monoclinic In2Ga2Se3Te (space group Pm) by PET-OMAD-S+D3(BJ) (machine-learned potential) → bulk modulus B 36 GPa